DFT results

| crystal | space group | method | me* (DOS) [mₑ] | electron effective density of states (Nc) at room temperature [cm⁻³] | energy difference between the first and second conduction bands [eV] | hole effective mass mp* [mₑ] | valence band DOS mass [mₑ] | 300 K effective density of valence-band states NV [cm⁻³] |
|---|---|---|---|---|---|---|---|---|
| PbSb₂Te₄ | R3̄m, No. 166 | r2SCAN+rVV10 | 0.24 | 2.9e+18 | 0.18 | 0.18 | 0.18 | 2e+18 |